* La2IBr5 [Pm]: r2SCAN+rVV10 VB1–VB2 splitting 0.08 eV
* triclinic In6S19Sn8 [No. 1]: r2SCAN VB1–VB2 splitting 0.23 eV
* Y2Ge2O7 [P-1]: r2SCAN VB1–VB2 splitting 0.05 eV
* Sr2ZnTe2F2 [P-4m2]: r2SCAN VB1–VB2 splitting 0.00 eV
* hexagonal BrClHY [No. 187]: r2SCAN+rVV10 VB1–VB2 splitting 0.40 eV
* β-Li2O3Ti: r2SCAN VB1–VB2 splitting 0.00 eV
* monoclinic AgIrO8S2 [No. 12]: r2SCAN VB1–VB2 splitting 0.29 eV
* trigonal In2Mg2Se5 [No. 164]: r2SCAN+rVV10 VB1–VB2 splitting 0.00 eV